Calculations on Sn on Ga's site next to a vacancy of Zn in InGaZnO4 (space group P2/m) (Ga and Zn ordered in rows, charge 0, spin 1/2, about C1 symmetry, nucleus: Zn with 4 O at 1.96 to 2.01 Å, 4.4 Å from the atom with the most spin) with PBEsol on HSE06 geometries (remark: this charge is never the stable one) yield a quadrupole coupling eQVzz/h of ⁶⁷Zn of 6.09 MHz and a net spin on the atom (in its Voronoi cell) of 0.009 electrons.
Calculations on the reaction O-H* + Ru(PhEt)(Et-chd) → O-Ru(PhEt)(Et-chd·H)* (Ru(PhEt)(Et-chd) = (1-ethyl-1,4-cyclohexadiene)(ethylbenzene)ruthenium) at a full inhibitor layer of trimethoxy(propyl)silane (bound by Si(nPr)(OMe)3 + H* → SiC5H13O2* + CH4O; 2.8 per nm²) on amorphous SiO2 with 4.1 OH per 100 Å² of surface (1.45 nm² cell) with rev-vdW-DF2//r²SCAN+rVV10 (remark: not checked against measurements; a structure isn't fully relaxed; from a constrained structure, not a true saddle; one patch of a glass that a learned potential made; the slab has a lower form) yield a transition-state energy (relative to the separated reactants) of 5.86 eV and a shift of the transition-state energy by the inhibitor (inhibited less uninhibited surface, each at its best site) of 6.50 eV.
Calculations on the reaction Hf-O + H2O → Hf-OH + H-O of one molecule with one Hf-O bond in HfO2 in non-crystalline form (at one 2.48 Å bond picked as typical, with the attacked Hf bonded to 7 O, and the leaving O to 3 Hf at angles of 96° and 138° to the bond) with r²SCAN+rVV10 (remark: a learned potential made the glass) yield a calculated gap of the cell at Γ (before the molecule comes) of 4.24 eV, a calculated gap of the cell at Γ (with the molecule beside it, before it reacts) of 4.35 eV and a calculated gap of the cell at Γ (at the transition state) of 4.33 eV.
Calculations on a W atom (bonded to 6 C, and to 2 Ru of the surface) of intact adsorbed W(CO)6 on bare (0001)-oriented ruthenium surface (coverage 0.99 per nm²) with r²SCAN ΔSCF on r²SCAN+rVV10 geometries (remark: its lab check passed, but had no case like this; its calibration, in a metal, may not carry over; at best metastable, as a reacted form is lower; less sure for a transition metal in a compound) yield a core-level W 4f7/2 binding energy (from the Fermi level, calibrated to one measured line) of 31.33 eV.
With RPBE//rev-vdW-DF2, we obtain for the elementary step MoOF3* + * → MoOF2* + F* on Mo(321) (remark: this method puts whole depositions too far uphill) a reaction energy (each species adsorbed separately) of -0.96 eV.